First-principles data

- beta-cristobalite SiO₂ in I4̄2d, Cr-on-Si substitution, substitution level 1/16: DFT-PBEsol substitutional energy 4.05 eV
- ordered Cd₀.₂₅Zn₀.₇₅O in I4̄2m, Sb-on-Cd substitution, substitution level 1/4: DFT (r2SCAN) (remark: doubtful) substitutional energy 1.99 eV
- SrPtIn in P31m, Cd-on-In substitution, substitution level 1/9: hybrid DFT (HSE06) substitutional energy 0.31 eV
- Ta₃W₁₂Mo in C2/m, Bi-on-W substitution (site 5 of 6), substitution level 1/36: DFT-PBEsol (remark: doubtful) substitutional energy 3.28 eV
- GaAlNP in P4̄m2, C-on-N substitution, substitution level 1/8: r2SCAN-L (remark: doubtful: it includes the strain energy of another functional's geometry) substitutional energy 2.34 eV
- HfCoIn5 in P4/mmm, Al substituting for In (12-fold site), 1 in 20: r2SCAN+rVV10+SOC substitutional energy -0.09 eV
- Pt3Cu8 in C2/m, Co substituting for Pt (next to 11 Cu and 1 Pt), 1 in 9: DFT-PBEsol substitutional energy 1.15 eV
- Bi₄Ta₂O₁₁ in P1̄, Hf-on-Ta substitution (site 1 of 2), substitution level 1/4: DFT (r2SCAN) (remark: doubtful: two programs disagree under PBEsol) substitutional energy 0.41 eV
- monoclinic ZrO₂ in P2₁/c, Ru-on-Zr substitution, substitution level 1/8: DFT-PBEsol substitutional energy 9.00 eV
- BaSi2 in P4332, Pb substituting for Si, 1 in 32: r2SCAN+rVV10 substitutional energy 0.46 eV
- 2H-CuAlO2 in P63/mmc, Co substituting for Cu, 1 in 8: DFT-PBEsol (remark: doubtful: the run may have ended in a false, metastable or unconverged electronic or spin state) substitutional energy 1.28 eV
- Cu₄Zn₃ in R3̄, Al-on-Zn substitution, substitution level 1/12: hybrid DFT (HSE06) substitutional energy -0.39 eV
- MnGa in R3̄m, Pb-on-Ga substitution (site 2 of 3), substitution level 1/13: DFT (r2SCAN) substitutional energy 1.34 eV
- MoP₂ in Cmc2₁, Al-on-Mo substitution, substitution level 1/12: DFT-PBEsol substitutional energy 2.74 eV
- kesterite Cu2ZnGeS4 in I-4, Ag substituting for Zn, 1 in 4: DFT-PBEsol substitutional energy 1.55 eV
- TiIrCoSi in F4̄3m, As-on-Si substitution, substitution level 1/8: DFT (r2SCAN) (remark: not the ground state) substitutional energy 2.09 eV